Calculated properties

r2SCAN gives PbTeI6 (P-31c) a bulk modulus of 8 GPa.
r2SCAN predicts that KNa2LaPd6B2 (R3m) has a bulk modulus of 62 GPa.